| compound | space group | case | method | result |
|---|---|---|---|---|
| tetragonal N2 Sr1 Ti1 | P4/nmm | (100) surface plane, 17.3 Å film | DFT-HSE06 | valence band maximum below the vacuum level 3.96 eV |
| tetragonal Cu1 Li1 O4 Sr2 | P4/mmm | Cu_{Li}^{0}, 32-atom cell, from the pure elements | DFT-PBEsol | formation energy 1.92 eV |